At the r2SCAN+rVV10 level, SnGe2S5 (R3m) shows an atomic volume of 24.2 A^3/atom.